DFT results

compound	case	method	remark	result
a free-standing (011) film of 4 cation layers cut from polar orthorhombic (Pca21) ZrO2	polar axis c, with 1 × (F⁻ added on the positive face and O replaced by F on the negative face) per 38 Å² cell	r²SCAN+rVV10	not checked against measurements	surface energy (mean of both faces, relative to the crystal and free HF and H2O at 0 K) 1.0 J/m2; energy relative to the bulk monoclinic (P21/c) phase and free HF and H2O at 0 K 641.5 meV per cation; energy of the crystal that it was cut from relative to the bulk monoclinic (P21/c) phase 34.8 meV per cation; vacuum level at the polarization's positive face minus that at its negative face 1.80 eV
t-HfO2 (001) slab in vacuum (P42/nmc, 8 cation layers)	indexed on a 3.6 × 3.6 × 5.2 Å cell, bare	HSE06 on r²SCAN+rVV10 geometries	not checked against measurements	surface energy (mean of both faces) 1.3 J/m2; energy relative to the bulk monoclinic (P21/c) phase 418.9 meV per cation; energy of the crystal that it was cut from relative to the bulk monoclinic (P21/c) phase 154.7 meV per cation; magnitude of the difference between its faces' vacuum levels 0.00 eV